{"formula": "YbPu(BO₃)₂", "sg": "R-3, #148", "xc": "r2SCAN+U", "net spin moment [μ_B/atom]": 0.40}